Al2S3 [R-3]; HSE06; computed lowest direct bandgap 3.389 eV; vs measured: Al2S3 (α, P61): band gap 4.1 eV (300 K)
BeHgMg2Te4 [R3m]; LDA; computed lowest direct bandgap 0.848 eV
Cu3TaS3Se [R3m]; LDA; computed lowest direct bandgap 2.210 eV
chalcopyrite CuGaSe2 [I-42d], uniaxial strain ∥ [100]: +1.6%; r2SCAN+D3(BJ)-ATM; computed lowest direct bandgap 0.597 eV; vs measured: unstrained CuGaSe2 (chalcopyrite, I-42d): band gap 1.68 eV (300 K)
Na4H2O2BrCl [Pm], -1% uniaxial strain along [010]; TASK; computed lowest direct bandgap 6.715 eV
ScIn3AlN5 [R3m], uniaxial strain ∥ [1-100]: +2%; HSE06; computed lowest direct bandgap 1.415 eV; E_strained − E_unstrained 3.013 meV atom⁻¹; stress along the uniaxial loading direction (positive for tension) 3.437 GPa
CdPb3Se2STe [Cm], in the unit cell of CdHg3Se2STe; HSE06; computed lowest direct bandgap 1.509 eV
In3GaSe3S [Cm], +1% uniaxial strain along [001]; PBEsol+D3(BJ); computed lowest direct bandgap 0.437 eV
CdPb3Se3Te [R3m]; LDA; computed lowest direct bandgap 1.336 eV
Pb3Ge2Se2Te3 [Imm2], in the unit cell of Pb3Sn2Se2Te3; HSE06; computed lowest direct bandgap 0.957 eV
HfPbO4 [Cmmm]; DSH; computed lowest direct bandgap 3.193 eV
rhombohedral In2O3, +0.75% isotropic strain within the (11-20) plane; DD-RSH-CAM+SOC; computed lowest direct bandgap 3.704 eV; vs measured: In2O3 (Ia-3): optical gap 3.75 eV (direct, undoped)